Computed values

Calculations on the reaction IMe → C5H8N2* (in which its C bonds to the surface's N; IMe = 1,3-dimethylimidazol-2-ylidene) on clean TiN(100) (1.16 nm² supercell, gas pressure 10 Pa) with transition-state theory on optB88-vdW//r2SCAN+rVV10 (remark: r2SCAN+rVV10 missed its lab check on sticking probabilities) yield a decadic logarithm of the rate coefficient in s⁻¹ for reaction out of the adsorbed state at 250 °C of 4.5.